First-principles data

Tl4Ga4SeSTe6 (space group Pm)
functional: DFT-PBEsol
calculated VBM–CBM gap: 0.00 eV